Within GGA-PBE, NiCu3Al (R3m) (on the lattice of AgCu3Al) is found to have a D(E) averaged from about 0.2 eV below to about 0.2 eV above E_F of 0.578 states/eV per atom, an electron spin polarization in an energy window around E_F of -28.52 %, a maximum site-projected spin moment of 0.348 μ_B, an orientationally averaged unscreened plasma frequency of 5.582 eV, an in-plane Drude plasma frequency of 5.739 eV and a c-axis Drude plasma frequency of 5.255 eV.